normal spinel MgGa2O4: calculated and measured properties

C12
- calculated, SG4: 146.2 GPa
- calculated, r2SCAN: 150.9 GPa
- calculated, SevenNet-l3i5 (machine-learned potential): 133.3 GPa
- calculated, PBEsol: 146.4 GPa
- calculated, HSE06: 154.8 GPa
- measured: 148 GPa (spinel, single crystal, 295 K, resonant ultrasound spectroscopy)
- measured: 148.02 GPa (spinel, single crystal, 295 K, resonant ultrasound spectroscopy)

Bulk modulus
- calculated, PBE: 162.5 GPa
- calculated, SG4: 175.9 GPa
- calculated, GFN1-xTB (tight binding): 104.7 GPa
- calculated, HSE06: 188.5 GPa
- calculated, MACE-MPA-0 (machine-learned potential): 159.4 GPa
- calculated, SevenNet-l3i5 (machine-learned potential): 160.9 GPa
- calculated, PBEsol: 176.4 GPa
- calculated, r2SCAN: 186 GPa
- measured: 192 GPa (spinel, single crystal, 298 K, calculated from measured stiffnesses)

Static dielectric constant
- calculated, PBEsol: 10.12
- calculated, r2SCAN: 9.6
- measured: 11.7 (spinel)
- measured: 9.3 (spinel, maximum value among ceramics)

C11
- calculated, r2SCAN: 253 GPa
- calculated, HSE06: 255.9 GPa
- calculated, SevenNet-l3i5 (machine-learned potential): 216.2 GPa
- calculated, SG4: 235.3 GPa
- calculated, PBEsol: 236.4 GPa
- measured: 280.18 GPa (spinel, single crystal, 295 K, resonant ultrasound spectroscopy)

Thermal expansion at 300 K
- calculated, r2SCAN: 6.8 10⁻⁶/K
- calculated, r2SCAN, quasi-harmonic to first order: 6.6 10⁻⁶/K
- measured: 6 10⁻⁶/K (spinel, single crystal, 298 K, dilatometry)

Lattice thermal conductivity at 300 K
- calculated, PET-MAD-S 1.6 (machine-learned potential): 20.52 W/(m K)
- calculated, r2SCAN: 22 W/(m K)
- calculated, Boltzmann equation in r2SCAN: 22.45 W/(m K)
- calculated, PET-OMat-S (machine-learned potential): 17.04 W/(m K)
- calculated, PBEsol: 21.23 W/(m K)
- calculated, Boltzmann equation in the hybrid HSE06, by the Boltzmann equation in HSE06: 22.27 W/(m K)
- measured: 16.26 W/(m K) (thermal conductivity, spinel, single crystal, 298 K)